DFT results

[HISS] tetragonal LiFeCl4 in I-4, #82 (remark: doubtful: it relaxed to a cell whose proportions differ from the given one's by over 8%): calculated bandgap energy = 4.54 eV
[vdW-DF-cx] monoclinic Sc2NbPt6Ni3 in C2/m, #12 (remark: doubtful: it includes the strain energy of another functional's geometry): formation energy per atom = -0.82 eV/atom